DFT results

rev-vdW-DF2 run on *SiHN(C(CH3)(NCH3))(CH3) → *Me-amd + *SiH over Ru(10-11), Me-amd: N,N'-dimethylacetamidinate (remark: this method missed its lab check) finished: activation energy from the adsorbed reactant = 0.37 eV
r2SCAN+rVV10//rev-vdW-DF2 run on decomposition of surface-bound N2H4 to surface-bound NH2NH and H on Rh(111) with 7.9 coadsorbed NH per nm², simulation cell of 1.01 nm² in the surface plane (remark: the same calculation in rev-vdW-DF2 missed its lab check on clean surfaces' barriers; the layer rearranges into a higher form than its reference, and a lower one may exist; the slab's lower magnetic state isn't used) finished: activation energy from the adsorbed reactant = 1.27 eV, E_a of the reverse step, with the products adsorbed apart as the reference = 0.64 eV, apparent activation barrier, referenced to the gas-phase reactant = 0.51 eV, change in transition-state energy from the clean surface, with both energies relative to the gas = 1.40 eV
RPBE//rev-vdW-DF2 run on the reaction MoO(OH)Cl2* → MoOCl2* + OH* on Mo(321) (remark: further bonds break past the saddle) finished: activation energy from the adsorbed reactant = 0.42 eV
rev-vdW-DF2 run on CCHCHCCHO(ads) → CHCHCCHO(ads) + C(ads) on Ir(111) (remark: this method missed its lab check) finished: activation energy from the adsorbed reactant = 1.26 eV
rev-vdW-DF2 run on surface decomposition of H2O* to OH* + H* on the Al termination of θ-CuAl2(001) (remark: this method missed its lab check) finished: activation energy from the adsorbed reactant = 0.31 eV, apparent activation barrier, referenced to the gas-phase reactant = -0.28 eV